Calculated properties

[r2SCAN] near-interfacial V_O defect containing 2 added H atoms, a-Al2O3 on a-In3GaZn2O8, 5.2 Å deep in a-Al2O3, measured from interface 1 (remark: one site in one model; a nearby site is lower; a lower state of another sort isn't counted; a lower structure may be missing; the passivant doesn't stay bonded at the defect; not checked against measurements): binding energy (positive if bound) relative to 2 free H atoms (Fermi level at the VBM of amorphous In3GaZn2O8) = 7.01 eV, binding energy (positive if bound) relative to 2 free H atoms (Fermi level at mid-gap of amorphous In3GaZn2O8) = 5.83 eV
[LDA] charge-compensated Gd-doped tetragonal HfO2 (P42/nmc) with Gd on 12.5% of cation sites and vacancies on 3.12% of O sites, polar-phase (001) in-plane lattice, ε∥ = +2%, this phase in its lowest-energy epitaxial orientation, single quasirandom Hf28Gd4O62 supercell (remark: the same calculation in r2SCAN+rVV10 missed its lab check; the tetragonal cell is distorted, and is tetragonal only on average): mean static permittivity (at fixed strain) = 23.1, static permittivity normal to the film (at fixed strain, with its fourfold axis in the film's plane) = 24.7, lowest principal static permittivity (at fixed strain) = 18.9, middle principal static permittivity (at fixed strain) = 23.3, highest principal static permittivity (at fixed strain) = 27.1
[rev-vdW-DF2] surface reaction CHCHCHCC(ads) + O(ads) → CCHCHCC(ads) + OH(ads) on Ru(10-11) (remark: not checked against measurements): reaction energy (each species adsorbed separately) = 0.31 eV
[BEEF-vdW on rescaled rev-vdW-DF2 geometries] CoSi(100) slab with one W atom substituted at the Co site 4.3 Å below its Co/Si-terminated surface (remark: the same calculation in rev-vdW-DF2 missed its lab check on pure metals; the clean slab may be magnetic): substitution energy (W taken from solid W, Co returned to ferromagnetic solid Co) = 2.36 eV
[DD-r²SCAN] tetragonal germania, Ni substitutional on Ge, most stable configuration of each charge state (remark: not checked against measurements): transition level above valence band (-1/-2) = 2.63 eV, pressure coefficient of the transition level's height above the valence band (-1/-2) = 26 meV/GPa, pressure coefficient of the transition level's depth below the conduction band (-1/-2) = 27 meV/GPa
[HSE06 on r²SCAN+rVV10 geometries] substrate-free ZrO2 film 8 cation layers thick, cut parallel to the (011) plane of the non-polar Pbcn crystal, orientation given in the axes of a 5.0 × 5.6 × 5.2 Å cell, both faces clean (remark: not checked against measurements): energy of the crystal that it was cut from relative to the bulk monoclinic (P21/c) phase = 112.1 meV per cation
[HSE06 on r²SCAN+rVV10 geometries] non-polar orthorhombic (Pbcn) HfO2 with Zr on 75% of the cation sites, with the dopants filling adjacent cation planes in turn, normal to the polar phase's a axis, stress-free, Zr24Hf8O64 cell: theoretical band gap (counting any defect levels) = 6.24 eV
[dielectric-dependent range-separated hybrid r²SCAN] S on Pd's site in free-standing monolayer PdS2 (pentagonal) (remark: a charge is only barely stable; such values missed their lab check): transition level above valence band (0/-1) = 2.75 eV, transition level below conduction band (0/-1) = 0.00 eV, transition level relative to the vacuum level (0/-1) = -3.77 eV